amorphous oxide of In and Ga in the atomic ratio 3:1, 13 O atoms (those within 4 Å of the defect) at an O vacancy (charge 0; the missing O was bonded to 3 In; nearest metals In at 1.6 Å, In at 2.2 Å, In at 2.6 Å, In at 2.8 Å and Ga at 3.0 Å) by r2SCAN meta-GGA (remark: not checked against measurements; a learned potential made the glass) -> average initial-state O 1s BE shift vs. the same atoms in the defect-free cell 0.04 eV